Computed values

*H2O → *OH + *H on NiAl(100) (Al-terminated) by optB88-vdW//rev-vdW-DF2 (remark: the same calculation in rev-vdW-DF2 missed its lab check) => E_TS − E_IS, with the adsorbed reactant as initial state 0.24 eV, E_TS relative to the gas-phase reactant -0.63 eV
clean TiN(100), Si atom (bonded to 3 O and C, and to N of the surface) of intact adsorbed Si(nPr)(OMe)3, surface concentration Γ = 0.56 nm⁻² by RPBE ΔSCF on r2SCAN+rVV10 geometries (remark: not checked against measurements; the hole is probably overscreened in this small cell) => core-level Si 2p3/2 binding-energy shift (relative to Si bonded to 3 O and C in gaseous Si(nPr)(OMe)3, after adding the adsorbate-free surface's work function) -1.84 eV
first intermediate (IM1) in the aqueous reaction of the H2F3⁻ ion with Si(NH2)3-NH2 (silicon nitride cluster model, Si-N cleavage), 3 further explicit waters, etchant at 1 mol/L, associative path; at this point: adduct by ωB97M-V/SMD//B3LYP-D4 => Wiberg bond index (WBI) for the Si-N bond to the departing group 0.41, net atomic charge of the silicon centre from intrinsic atomic orbitals 1.77 e, IAO partial charge of the leaving nitrogen atom -0.78 e, Wiberg bond order of the new Si–F bond 0.48
the aqueous cleavage of the Si-O bond of Si(OSiH3)2(OH)-OH (a cluster model of SiO2) by HF2⁻ with NH4⁺, 3 further explicit waters, etchant at 1 mol/L, its parts already together, associative path by PBE0-D3(BJ)/SMD//B3LYP-D4 (remark: this method missed its lab check) => Gibbs free energy of TS3 (Si-O bond cleavage) relative to the separated reactants at 25 °C 39.4 kJ/mol, Gibbs free energy of the product complex relative to the separated reactants at 25 °C 10.1 kJ/mol
V_OH defect (one H inside an O vacancy) in a-In-Si-Zn-O with In:Si:Zn = 3:1:2, H bound to Zn/In at 1.71/1.96 Å, q = +1, no O closer to H than the one at 2.89 Å by r2SCAN (remark: a learned potential made the glass; this method's wavenumbers just missed their lab check) => top harmonic frequency among the H vibrations 1408 cm⁻¹, q_Bader(H) -0.43 e
Si(100)-(2×1):Cl with one Cl on each dimer atom, etch step Cl(g) → Cl (on its neighbour Si), with none of the surface's bonds parted (the first reaction of Cl• near the Si-Si back bond of (*O)(*Si)(*SiCl)SiCl; O inserted in one of its back bonds), 1.18 nm² surface cell by r2SCAN+rVV10 (remark: not checked against measurements; a structure isn't fully relaxed; its electronic state is in doubt; without the halogen atom's spin-orbit coupling) => energy of reaction, separated reactants to product -1.52 eV
α-cristobalite SiO2(101) with 4.9 single silanols per nm², O atom (in C3H9O4Si; bonded to O and Si) of the adsorbed product of the step O-SiMe2(OMe)* + O3 → O-SiMe(OMe)(OOOMe)* (earlier: SiMe2(OMe)2 binds at O-H and loses OMe as MeOH), coverage 0.61 per nm² by r2SCAN on r2SCAN+rVV10 geometries (remark: the product may have lower forms; less sure, as electrons probably drifted into a level that the hole pulls down) => q_Bader(O) with the core hole (hole charge included) -0.46 e, Bader electron gain ΔN of the adsorbate in response to core ionization (overestimates the transferred charge) 0.09
corundum (alumina), Ca_Al–H_i complex, charge +1, spin 1/2, about C1 symmetry, nucleus: Ca with 7 O at 2.08 to 2.89 Å and 1 H at 2.15 Å, part of the defect, 3.99 Å from the atom with the most spin by PBEsol on HSE06 geometries => calcium-43 NQCC -5.40 MHz, net spin within the atom's Voronoi cell 0.019 electrons
HfZrO4 (space group Pc), C on O's site next to W on Hf's site, polar orthorhombic phase, Hf and Zr in alternate (001) planes, charge -1, spin 1/2, on the O site with 1 Hf and 2 Zr at a mean 2.11 Å, about C1 symmetry, nucleus: W with 1 C at 1.79 Å and 5 O at 2.02 to 2.35 Å, part of the defect and with the most spin by HSE06 (remark: transition-metal guests' couplings missed their lab check; much of the isotropic part may be the PAW potential's error; the PAW potential made test molecules' isotropic parts too large; the orbital term is left out, and may be large; the isotropic part lacks core polarization; in a test radical the isotropic part was over 25% off the all-electron value) => isotropic component of the ¹⁸³W hyperfine interaction -180 MHz
isolated Mg adatom on the 4H SiC(0001) surface in which each top Si atom carries a single H by transition-state theory on HSE06//r2SCAN+rVV10 (remark: the same calculation in r2SCAN+rVV10 missed its lab check on barriers; a barrier under about 0.01 eV isn't resolved; the prefactor is assumed, and may be tenfold off; only a scale, as the barrier is under 3 kT) => hop frequency per pathway in the easiest direction at 25 °C 5.3e+12 s⁻¹, hop frequency per pathway in the easiest direction at 100 °C 6.9e+12 s⁻¹, hop frequency per pathway in the easiest direction at 250 °C 1e+13 s⁻¹, hop frequency per pathway in the easiest direction at 400 °C 1.3e+13 s⁻¹
reduced-density amorphous InGaZnO4 (ρ = 5.24 g cm⁻³), O atom (bonded to 1 In, 1 Ga and 1 Zn; 2.77 Å from the defect) at an O vacancy (charge +2; the missing O was bonded to 1 In and 2 Ga; nearest metals Ga at 2.0 Å, In at 2.6 Å, Zn at 2.8 Å, Ga at 2.8 Å and Ga at 3.2 Å) by HSE06 on r2SCAN geometries (remark: such values missed their lab check; a learned potential made the glass; includes a lasting rearrangement of the glass) => ¹⁷O QCC (C_Q) 5.41 MHz
gallium nitride, Ir_Ga center, charge 0, spin 1, about Cs symmetry, nucleus: Ga with 4 N at 1.94 to 1.96 Å, 3.22 Å from the atom with the most spin, mean of 2 alike by DD-PBE0 on HSE06 geometries => nuclear quadrupole coupling constant (NQCC) of gallium-69 5.20 MHz, net spin within the atom's Voronoi cell 0.009 electrons
Ni3Sn4 (space group C2/m), Ni3Sn4-type structure, axes b < c < a, β = 105°, in shear on (010) along [001], other stresses relaxed by r2SCAN => ΔV/V_0 at shear strain γ = 1.4% 0.0 %, ΔV/V_0 at shear strain γ = 3.5% 0.1 %, ΔV/V_0 at shear strain γ = 7% 0.2 %, ΔV/V_0 at shear strain γ = 10.5% 0.5 %, ΔV/V_0 at shear strain γ = 14% 1.0 %, ΔV/V_0 at shear strain γ = 17.5% 1.6 %
fluorinated monoclinic ZrO2(001), with 7.5 bridging F per nm², etch step *ZrF2 + HCl(g) → *ZrF2-Cl + H (on 1 O) (HCl splitting its H-Cl bond), 1.07 nm² surface cell by r2SCAN+rVV10 (remark: not checked against measurements) => relative energy of the product (separated reactants = 0) -1.30 eV
one Zr atom on suspended single-layer 1H-TaS2 with one O substituting for S on the upper side, as adsorbed, bottom-side approach by rev-vdW-DF2 => Zr Bader charge 1.56 e, Hirshfeld atomic spin moment, Zr 0.00 μ_B, total spin moment of the cell 0.0 μ_B, distance of closest approach between Zr and S atoms 2.35 Å, distance of closest approach between Zr and Ta atoms 3.12 Å
monoclinic hafnium oxide (space group P2_1/c), vanadium atom occupying a Hf lattice site, charge -2, spin 3/2, about C1 symmetry, nucleus: O with 2 Hf at 1.98 to 2.06 Å and 1 V at 2.15 Å, 2.15 Å from the atom with the most spin by HSE06 => p-orbital spin population in the atom's PAW sphere -0.003 electrons
the gas-phase oxidative addition Rh(C2H4)Cp + GeH4 → RhH(C2H4)(GeH3)Cp by ωB97X-D3(BJ) => q_Hirshfeld(Rh) in the first reactant 0.31 e, r(Ge-H) for the reacting bond of reactant 2 1.53 Å, Mayer bond index for the Ge-H bond that reacts in the second reactant 0.96, Hirshfeld charge on Ge in the second reactant 0.24 e
near-interfacial H_i defect in an a-HfO2/a-In2O3 stack, depth of 2.3 Å in amorphous In2O3 from interface 1, 1 O neighbor(s) in charge state +1, 2 In neighbor(s) in charge state -1, E_F = E_VBM of a-In2O3, referenced to molecular H2 by r2SCAN (remark: one site in one model; its depth differs with its charge; not checked against measurements) => E_f (q = -1) 2.87 eV
silicon carbodiimide nitride (space group Aea2), Li_Si center, for atomic reservoirs at Δμ(Li) = -1.95 eV and Δμ(Si) = -2.98 eV, zero being the pure element by r2SCAN with HSE06 band edges (remark: the host itself is unstable; the chemical potentials are unsure; not checked against measurements) => formation energy E_f of the defect with charge -1 for a Fermi level at the top of the valence band 7.47 eV
amorphous GeS2, one Kr atom, at one cell's bottleneck, centred 1.85 Å from the nearest atom of the undisturbed glass, closest contact Kr to S 3.29 Å by r2SCAN on r2SCAN+rVV10 geometries (remark: not checked against measurements; a learned potential made the glass) => E_TS − E_gas for permeation (TS: highest point of the easiest path through the glass, gas: free-gas reference state) 0.95 eV, migration barrier from the lowest-energy site to the highest saddle point on the most favorable path through the glass 0.76 eV
Cl diffusion along the Σ3(111)[1-10] symmetric tilt GB in fcc Cu by RPBE (remark: the same calculation in r2SCAN missed its lab check) => energy change on segregation from the lowest-energy site in bulk Cu (negative if energetically favourable) 0.01 eV
amorphous In-Ga-Zn oxide (In:Ga:Zn = 4:2:3), O atom (bonded to 3 In and 1 Zn; 3.03 Å from the defect) at an O vacancy with one H 2.2 Å away (charge -1; as H on metal; the missing O was bonded to 2 In and 2 Ga; the metals nearest to the vacant site are In at 1.5 Å, Zn at 1.7 Å, In at 2.3 Å, Ga at 2.8 Å and Ga at 3.7 Å) by HSE06 on r2SCAN geometries (remark: such values missed their lab check; a learned potential made the glass; metals trap two of the electrons, and in HSE06 such forms are almost never as stable as charge +1; the sign means little, as η is near 1) => ¹⁷O QCC (C_Q) -1.92 MHz
amorphous phase of In-Ga-Zn-O with 1:3:2 cation stoichiometry, hydroxyl's O at interstitial H (charge +1) by r2SCAN ΔSCF (remark: a learned potential made the glass; without the cell's charged background, about 0.2 eV higher per unit of positive charge; some sites include a lasting rearrangement of the glass) => O 1s ⟨ΔE_b⟩ over 35 sites (zero at the mean O binding energy of the film without defects) 1.43 eV, O 1s core-level binding energy shift relative to the O average in the defect-free film (minimum over 35 sites) 0.58 eV, O 1s core-level binding energy shift relative to the O average in the defect-free film (maximum over 35 sites) 2.30 eV, O 1s BE shift vs. the defect-free film's O mean (average of the 3 sites with 2 Ga as bonded neighbors) 1.82 eV, O 1s core-level shift (CLS) from the mean O 1s binding energy of the defect-free film, averaged over the 5 sites with 1 Ga and 1 Zn nearest neighbours 1.38 eV, O 1s core-level shift (CLS) from the mean O 1s binding energy of the defect-free film, averaged over the 3 sites with 1 Ga and 2 Zn nearest neighbours 1.81 eV
polar Pca2₁ Hf0.5Zr0.5O2 with anion-site N at 3.12% and charge-compensating O vacancies at 1.56% of the O sites, uniform cation-plane-crossing switching path through Pbcm (oxygen crosses), (001) film, ε_biax = -2%, one quasirandom Hf16Zr16O61N2 cell by r2SCAN+rVV10 (remark: not checked against measurements) => switching barrier E_b 141.8 meV per formula unit, energy difference between the reversed and initial states at fixed dopant positions 18.9 meV per formula unit, spontaneous polarization P_s (half the switched charge along c) 66.3 μC cm⁻²
amorphous indium gallium oxide with an atomic In:Ga ratio of 1:5, O atom (bonded to 1 In and 2 Ga at 1.82 to 2.05 Å), defect-free, melt-quenched sample 6 by r2SCAN with semicore states (remark: such values missed their lab check; a learned potential made the glass) => ¹⁷O QCC (C_Q) 5.24 MHz
amorphous Ga2O3, O atom (bonded to 3 Ga; 2.84 Å from the defect) at interstitial H (charge -1; as H on metal; nearest metals Ga at 1.5 Å, Ga at 2.6 Å, Ga at 3.4 Å, Ga at 3.4 Å and Ga at 3.5 Å) by r2SCAN (remark: such values missed their lab check; a learned potential made the glass; usually not the lowest form at this charge) => ¹⁷O QCC (C_Q) 4.95 MHz, η (EFG) 0.37
RuTi (space group Pm-3m), vacancy-mediated migration of Ca, replacing titanium, with a titanium-site vacancy as its partner by RPBE on r2SCAN geometries (remark: not checked against measurements; an upper bound; activation energies built on it missed their lab check) => activation energy for migration in three dimensions 2.40 eV, highest transition-state energy among the impurity hops, referenced to the ground-state impurity–vacancy complex 1.32 eV
the gas-phase ligand exchange Ga(CH3)F2 + Al(CH3)3 → Ga(CH3)2F + Al(CH3)2F by PW6B95-D3(BJ)//ωB97X-D3(BJ) (remark: not checked against measurements) => ΔH_rxn at 298 K -98.6 kJ/mol
2H-MoSe2 (space group P63/mmc) with Cl replacing 1.56% of the Se atoms (5.0×10²⁰ cm⁻³), bulk layered crystal, periodic neutral dopants, undoped r2SCAN+rVV10 lattice, site symmetry 3m, no SOC by TASK on r2SCAN+rVV10 geometries (remark: not checked against measurements; another form is close in energy, and other methods may prefer it; its carriers are neither clearly free nor bound) => conduction electron group velocity as a fraction of the undoped band's at the filling level for one electron per dopant atom, corrected for folding by the dopant superlattice 0.95, spectral weight retained by the unfolded CB at the energy that one electron per dopant would fill it to 81 %, chlorine admixture in the conduction band at the level reached if each dopant gave one electron 1.1 %, replaced-atom character of the undoped conduction band at the energy corresponding to a filling of one electron per dopant 0.4 %
CH3OH adsorbed on the (0001) surface of ruthenium precovered with 1.3 dmbd per nm², 1.59 nm² cell, dmbd: 2,3-dimethylbutadiene by rev-vdW-DF2 (remark: this method missed its lab check on clean surfaces; the clean surface's cell may differ in width) => change in adsorption energy relative to the clean surface (positive = weaker binding) 0.12 eV
near-interface arsenic vacancy at the Al2O3/In0.5Ga0.5As(001) interface with cation termination, site 4.9 Å inside In0.5Ga0.5As from interface 1, where the upper (001) face of In0.5Ga0.5As, terminated by cations, meets Al2O3, with 2 Ga and 2 In nearest neighbours by TASK (remark: one site in one model; the defect moves or rebonds away from this site; includes a wider rearrangement of the stack; the same calculation in HSE06 missed its lab check) => Hubbard U of the defect level, U_eff, with q = -2 as the middle charge state -0.04 eV
CH2CH(a) → C2H2(a) + H(a) on the Rh(100) facet by harmonic transition-state theory on rev-vdW-DF2 (remark: this method missed its lab check on barriers) => 200 °C forward rate constant, log10(k/s⁻¹) 12.7, 300 °C forward rate constant, log10(k/s⁻¹) 12.8, 400 °C forward rate constant, log10(k/s⁻¹) 12.9, log10 of the site-normalized backward rate constant in s⁻¹ at unit coverages, 300 °C 6.6